AsF4 in P1, at a pressure of 6 GPa by rVV10 -> lattice constant a 4.533 Å, lattice constant b 4.479 Å, lattice constant c 6.283 Å, density 4.303 g/cm³, mean distance to the nearest neighbour 1.764 Å, shortest distance from As to its first shell of neighbours 1.729 Å